Task: estimate the ωB97X-D3(BJ) result for gaseous EtPO3H2⁺ (doublet, cation of: ethylphosphonic acid).
Answer: C-H bond length (min.) 1.098 angstrom, largest carbon–hydrogen bond length 1.104 angstrom, carbon–carbon distance 1.536 angstrom, C–P bond length 1.758 angstrom, P-O bond length (min.) 1.551 angstrom and largest phosphorus–oxygen bond length 1.595 angstrom

Q: What does ωB97X-D3(BJ) give for gaseous 1-C4H8 (name: 1-butene)?
A: The C-H bond length (min.) is 1.084 angstrom, the largest carbon–hydrogen bond length is 1.097 angstrom, the minimum C-C bond length is 1.327 angstrom and the d_max(C–C bond) is 1.524 angstrom.

Task: estimate the ωB97X-D3(BJ) result for gaseous HNMe2 (name: dimethylamine).
Answer: C-H bond length (min.) 1.092 angstrom, largest carbon–hydrogen bond length 1.103 angstrom, C–N bond length 1.454 angstrom and N–H bond length 1.012 angstrom

Q: What does ωB97X-D3(BJ) give for gaseous MeCpH (name: 1-methylcyclopentadiene)?
A: The C-H bond length (min.) is 1.092 angstrom, the largest carbon–hydrogen bond length is 1.106 angstrom, the minimum C-C bond length is 1.348 angstrom and the d_max(C–C bond) is 1.510 angstrom.